Calculated properties

Task: estimate the HSE06 result for Zr3CoBi (space group P21/m).
Answer: enthalpy of formation -0.28 eV per atom

Task: estimate the LDA result for Ge3Bi2Se6 (space group R3m).
Answer: D(E) averaged from about 0.4 eV below to about 0.4 eV above E_F 0.201 states/eV per atom